Within DFT (r2SCAN), AgPtO3 (C2/m) is found to have a mean atomic volume of 14.8 Å^3/atom.
Within r2SCAN+rVV10, Cs2Cd6S7 (P-421m) is found to have a mean atomic volume of 26.8 Å^3/atom.
Within DFT (r2SCAN), Ba8GdNaO32Sr6 (P1) is found to have a mean atomic volume of 15.6 Å^3/atom.
Within DFT (r2SCAN), Cu4FSeTe2 (I-42m) is found to have a mean atomic volume of 20.3 Å^3/atom.
Within DFT (r2SCAN), Sc4V6C9 (Cm) (no spin) is found to have a mean atomic volume of 10.6 Å^3/atom.
NbO4Tl (C2/c) was studied in DFT (r2SCAN), where its mean atomic volume equals 12.4 Å^3/atom.
Ag14CuIn6Ga7O28 (P-3) was studied in r2SCANh, where its mean atomic volume equals 13.0 Å^3/atom.
HIO47Ru11 (P1) was studied in optB86b-vdW, where its mean atomic volume equals 15.4 Å^3/atom.
Within DFT (r2SCAN), Co11Ir2 (R-3m) is found to have a mean atomic volume of 11.6 Å^3/atom.
K3Mg3H2F7 (P4/mmm) was studied in hybrid DFT (HSE06), where its mean atomic volume equals 12.9 Å^3/atom.
Within r2SCAN+U, TiWO4 (P2/c) is found to have a mean atomic volume of 12.2 Å^3/atom.
Within r2SCAN+rVV10, AsGaIr2 (Pmn2_1) is found to have a mean atomic volume of 15.5 Å^3/atom.